Calculated properties

formula, space group, case, method, ionization energy [eV]
TaIrO4, C2/m, "(100) surface, 11.9 Å film", PBEsol, 6.27
InAlTe3, Cc, "(010) surface, 19.3 Å film", N12-SX, 5.28